DFT results

MGGAC run on SnFe2La in P63/mmc, hexagonal, keeping the LaFe2Ge lattice finished: magnetization M = 0.96 μB per atom
DFT (r2SCAN) run on Co2Ta in Fd-3m, cubic, FM finished: magnetization M = 1.06 μB per atom